[HSE06 hybrid DFT] KSmF4(0 0 1) surface (space group Pnma), slab thickness = 15.3 Å: net magnetization = 0.8 μB/atom
[DFT (PBEsol)] Ta7Cr6 (space group R-3m): cell volume per atom = 15 Å^3/atom
[DFT-LDA] ordered Sc2Hf0.5Ti0.5O5 (space group Cm), scandium-site mercury (site 1 of 4), site fraction 1/12: cell spin magnetic moment = 1 μ_B, maximum spin magnetic moment on a single atom = 0.224 μ_B
[DFT (PBEsol)] WMoGe4 (space group P4/mmm), (110) surface, 11.7 Å film: E_surf = 2.0 J m-2
[optB88-vdW] Hf2Zr2SnS10 (space group P-1), neutral S vacancy (next to 2 Hf and 1 Zr), 30-atom cell, from the pure elements (remark: doubtful: it includes the strain energy of another functional's geometry): E_form = 3.2 eV
[DFT (PBEsol)] MnCu3In4 (space group I4/mmm): density ρ = 8.940 g/cc, avg. NN distance rNN = 2.773 Å, a = 6.249 Å, lattice constant c = 6.704 Å, average distance from Mn to its 12 nearest neighbors = 2.890 Å, average distance from Cu to its 12 nearest neighbors = 2.890 Å
[HSE06 hybrid DFT] LiNbIrAl (space group F-43m), (110) surface, 10.8 Å film: theoretical band gap = 0.0 eV
[r2SCAN meta-GGA] FeB-type ZrGe(0 0 1) surface, slab thickness = 5.4 Å: avg. NN distance rNN = 2.712 Å, slab thickness between the outermost nuclei = 3.847 Å, shortest interatomic contact = 2.694 Å
[GAM] ScTaCo2Bi2 (space group Pmn21), Ti substituting for Sc, 1 in 4: theoretical largest spacing between adjacent energy levels near the Fermi level = 0.890 eV, theoretical energy gap between occupied and unoccupied states = 0.000 eV
[HSE06 hybrid DFT] Ca2LaCu (space group P4mm), neutral calcium vacancy (13-fold site), 32-atom supercell: near-Fermi-level density of states (DOS, window half-width ≈ 0.4 eV) = 0.863 states/eV per atom
[HSEsol] ScTi3 (space group P63/mmc), scandium-site lutetium, site fraction 1/6: near-Fermi-level density of states (DOS, window half-width ≈ 0.4 eV) = 0.694 states/eV per atom
[r2SCAN meta-GGA] LaTa6Sn6 (space group P6/mmm), neutral tin vacancy (site 3 of 3), 26-atom supercell, referenced to the pure elements: E_form = 3.5 eV